Computed values

Task: estimate the DFT-r2SCAN result for the Be-Ga pair (BeSi–GaSi) in 4H-SiC (4H host, defect of charge -1 at the Si site having 4 C atoms between 1.89 and 1.90 Å away) (remark: the ground state's spin is unsure).
Answer: net Bader charge of one carbon atom located 1.3 Å from the centre of the defect -2.28 e, q_Bader(C) at 2.4 Å from the defect centre (mean of 2 atoms, lower-valued of 2 distinct sets there) -2.78 e, q_Bader(C) at 2.4 Å from the defect centre (mean of 2 atoms, higher-valued of 2 distinct sets there) -2.53 e, 2-atom average of the Si net atomic charge (Bader) at 2.6 Å from the defect center 2.77 e, net Bader charge of one silicon atom located 2.8 Å from the centre of the defect 2.78 e and net Bader charge of one silicon atom located 3.3 Å from the centre of the defect 2.78 e

Task: estimate the r2SCAN on r2SCAN+rVV10 geometries result for a C atom (bonded to 2 H, O and C; one of 3 alike) of intact adsorbed Al(OEt)3 on α-cristobalite SiO2 (101) with silanol number α_OH = 4.9 nm⁻² (single silanols) (adsorbate coverage of 0.61 per nm²).
Answer: Bader atomic charge q(C) in the electronic ground state 0.61 e, q_Bader(C) with the core hole (hole charge included) -0.52 e, extra electrons in the adsorbate's Bader volumes with the core hole relative to the ground state (overestimate of charge transfer) 0.05 and difference between the highest and lowest initial-state C 1s shifts of like atoms 0.31 eV